Nb at the Σ13 (431)[$\bar{1}$11] symmetric tilt grain boundary in bcc Mo, X_Mo substitutional at the GB, distance to GB plane 2.9 Å, one X atom per 1.01 nm² by r²SCAN (remark: this method missed its lab check) => solute segregation energy, referenced to a substitutional site in bulk Mo (negative values favour segregation) 0.09 eV
aluminum segregated at the Mo(001)∥TiN(001) coincidence interface, solute replacing Mo, d = 1.8 Å from the interface plane, solute density 1/0.79 nm⁻², coincidence cell 8:9, twist 45°, ε(TiN) = -0.7%, -0.7% by r²SCAN (remark: not checked against measurements; an idealized interface, with no sites tried inside the TiN) => solute segregation energy, referenced to a substitutional site in bulk Mo (negative values favour segregation) -1.02 eV
rhenium at the coincidence-lattice interface of molybdenum (110) with the nitrogen-terminated (0001) face of WC-type TaN, 1 solute per 1.05 nm², 15:14 surface unit cell match, twist angle 0.4°, TaN strain 1.4% and -0.7% by GGA-PBEsol (remark: not checked against measurements; an idealized interface, with no sites tried inside the TaN) => E$_{seg}$,min (from a bulk Mo substitutional site, negative if bound) -0.29 eV
nickel at the coincidence-lattice interface of molybdenum (110) with the (0001) face of β-phase Si$_{3}$N$_{4}$, 1 solute per 1.05 nm², 15:2 surface unit cell match, twist angle 19.5°, Si$_{3}$N$_{4}$ strain 3.6% and 1.5% by r²SCAN (remark: not checked against measurements; an idealized interface, with no sites tried inside the Si3N4) => E$_{seg}$,min (from a bulk Mo substitutional site, negative if bound) -1.70 eV